First-principles data

DFT (r2SCAN) predicts that IrMgRh$_2$YZn (space group Cm) has a bulk elastic modulus of 153 GPa.

r2SCAN+U gives MgO$_{10}$P$_2$V$_2$ (space group C2/m) a bulk elastic modulus of 116 GPa.

DFT (r2SCAN) predicts that Cs5GeO3(NH)(NH2) (space group P1) has a bulk elastic modulus of 20 GPa.

DFT (r2SCAN) predicts that the actinium chromium germanide AcCrGe$_3$ (space group P6$_3$/mmc) has a bulk elastic modulus of 68 GPa.

DFT (r2SCAN) predicts that Th4FeCoC4H2 (space group Pmmm) has a bulk elastic modulus of 142 GPa.

DFT (r2SCAN) gives the zirconium titanium boride Zr$_3$TiB$_8$ (space group Pmmm) a bulk elastic modulus of 246 GPa.

DFT (r2SCAN) gives the erbium chromium cobalt silicide ErCrCoSi$_2$ (space group Cmme) a bulk elastic modulus of 120 GPa.

DFT (r2SCAN) predicts that the thorium iron silicide ThFe$_4$Si (space group P3m1) has a bulk elastic modulus of 119 GPa.